Simulation summary

Compound	Symmetry	Theory	Volume per atom [Å3/atom]
TiHfSi4	Amm2	DFT-PBE	15